DFT results

1. In4N2PSb (space group Amm2), Ru substituting for Sb (Ru_Sb), 1 of 4 replaced: DFT-r2SCAN ΔE_sub 0.05 eV
2. BaPdP (space group P6_3/mmc), (11-20) surface, 4.2 Å thick layer: r²SCAN+SOC near-Fermi-level density of states (DOS, window half-width ≈ 0.2 eV) 0.814 states/eV per atom
3. SrPd4Si4 (space group I4/m), (101) surface, 8.0 Å thick layer: DFT-r2SCAN E_vac − E_F 4.49 eV
4. ordered Hf0.5Ti0.5Te (space group P-62m): rev-vdW-DF2 near-Fermi-level density of states (DOS, window half-width ≈ 0.4 eV) 0.412 states/eV per atom
5. Ba2LaAg6 (space group P6/mmm), (10-10) surface, 7.2 Å thick layer: DFT-r2SCAN nearest-neighbor distance averaged over all atoms 2.925 Å, distance between the top and bottom atomic planes of the slab 4.664 Å, shortest interatomic distance 2.679 Å
6. MgMoF6 (space group R-3): DFT-HSE06 near-Fermi-level density of states (DOS, window half-width ≈ 0.4 eV) 0.000 states/eV per atom, largest single-site spin moment (m_max) 1.289 Bohr magnetons
7. K2AgVCl6 (space group P-3m1), (10-10) surface, 17.8 Å thick layer: DFT-HSE06 calculated electronic band gap 2.67 eV
8. Sc2CuGa2 (space group C2/m), neutral Cu-on-Sc antisite (10-fold site), 30-atom cell: DFT-PBEsol near-Fermi-level density of states (DOS, window half-width ≈ 0.4 eV) 0.633 states/eV per atom
9. K2Li3Br5 (space group C2/m): DFT-HSE06 calculated direct gap E_g,dir 5.667 eV
10. Pb3P2Se6 (space group P-3): DFT-PBEsol elastic stiffness coefficient c33 60.47 GPa, elastic stiffness coefficient c44 16.84 GPa, ω_max(Γ) of the simulation cell 366.2 cm⁻¹, Poisson's ratio ν_H in the Hill approximation 0.367, v_L (polycrystal) 2.859 km/s, transverse acoustic velocity v_T in polycrystalline form 1.309 km/s
11. ordered InTe0.375Se0.375S0.25 (space group Pm), neutral In antisite on the Te site (In_Te) (site 2 of 3), 32-atom host supercell, chemical potentials taken from the elemental phases: rVV10 E_form 1.74 eV
12. Nb3W (space group R-3m), (0001) surface, 3.7 Å thick layer: DFT-HSE06 calculated electronic band gap 0.00 eV
13. Au2SnSb (space group R-3m): DFT (LDA) (remark: doubtful: it includes the strain energy of another functional's geometry) E_f 0.00 eV per atom
14. LaIr2GeP (space group P4/nmm), (100) surface, 4.1 Å thick layer: DFT-HSE06 calculated electronic band gap 0.00 eV
15. BaAgSbSe3 (space group P2_1/m): DFT-r2SCAN (remark: doubtful: it includes the strain energy of another functional's geometry) E_f -0.94 eV per atom
16. Ti4CO3 (space group Pm-3m): DFT-PBEsol bulk modulus B 255 GPa
17. Ag3AuSn2S4Te2 (space group P1): DFT-r2SCAN (remark: doubtful: it includes the strain energy of another functional's geometry) enthalpy of mixing ΔH_mix from the Cmc21 end members Ag2SnS2Te and Au2SnS2Te 8.968 meV/atom
18. CsFeS2O8 (space group P-3), N substituting for O (N_O) (2-fold site), with 12.5% nitrogen: r²SCAN-L (remark: not the ground state) total spin moment per cell 4 Bohr magnetons, largest single-site spin moment (m_max) 3.301 Bohr magnetons
19. La2NiTiO6 (space group P21/c), (010) surface, 11.1 Å film: optPBE-vdW (remark: doubtful: it includes the strain energy of another functional's geometry) E_surf 1.24 J/m2
20. Fe2Pt2Pd5 (space group C2/m), (010) surface, 5.7 Å thick layer: DFT-PBEsol nearest-neighbor distance averaged over all atoms 2.628 Å, distance between the top and bottom atomic planes of the slab 3.875 Å, shortest interatomic distance 2.547 Å
21. ScHf4Rh5 (space group P4/mmm): DFT-PBEsol E_f -0.86 eV per atom
22. half-Heusler NbIrGe, neutral Li in an interstitial position (Li_i), 24-atom supercell: optB88-vdW (remark: doubtful) total spin moment per cell 0.001 Bohr magnetons, largest single-site spin moment (m_max) 0.000 Bohr magnetons
23. Ag2CdSiSe2Te2 (space group Fmm2): DFT-r2SCAN E_f -0.31 eV per atom
24. La2AgAuGa4 (space group Amm2): rev-vdW-DF2 near-Fermi-level density of states (DOS, window half-width ≈ 0.4 eV) 0.410 states/eV per atom
25. Ti6CuAl2 (space group P-62m): DFT-r2SCAN mean atomic volume 16.3 Å³ per atom
26. Hg3Mg6Se4S2Te3 (space group Cm): r²SCAN+D3(BJ) hole effective mass m_h* harmonically averaged over directions 0.246 mₑ
27. Sc2In2Al2GaN7 (space group Cm): HSE06+BSE n_BSE(589 nm) 2.767
28. Na2MnSiSe4 (space group P-4): DFT-r2SCAN calculated max. energy gap near E_F 2.185 eV, calculated HOMO-LUMO gap 2.185 eV
29. ordered Mg0.125Cd0.875S (space group P3m1), Hg substituting for Cd (Hg_Cd) (site 2 of 3), 1 of 14 replaced: DFT-r2SCAN ΔE_sub 1.24 eV
30. ordered TaW0.75Mo0.25 (space group Pmmm), neutral vacant W site (Va_W) (site 2 of 2), 32-atom host supercell, chemical potentials taken from the elemental phases: DFT-r2SCAN E_form 3.38 eV
31. SrMgZn2Ge2, (11-20) slab, ca. 9 Å thick, in the ordered crystal's own setting: DFT-r2SCAN E_vac − E_CBM 3.21 eV
32. Al2B3As3Sb2 (space group Imm2), (010) surface, 3.7 Å thick layer: HLE17 (remark: doubtful: the cells may differ in a second way, such as a distortion that only some of them made, so their differences needn't come from the stated change) near-Fermi-level density of states (DOS, window half-width ≈ 0.2 eV) 0.384 states/eV per atom